First-principles data

A surface Zn atom (bonded to 3 O, and to F of the adsorbate; 1.4 Å below the adsorbate-free surface's top heavy atom) beside intact adsorbed MoF6 on hydroxylated (0001) surface of wurtzite ZnO with 5.6 bridging OH groups per nm² (surface concentration Γ = 0.92 nm⁻²) was studied in HSE06 ΔSCF on r2SCAN+rVV10 geometries (remark: its lab check passed, but had no case like this; the slab has an unscreened polarization field; partly dissociated, with a bond stretched by over 18%; the slab's own field lowers the top's lines by roughly 0.2 eV against the substrate's; its calibration, in a metal, may not carry over; a bond of the surface opens), where its Zn 2p3/2 BE (vs. E_vac of the adsorbate-free surface, one-point calibration to experiment) equals 1024.04 eV.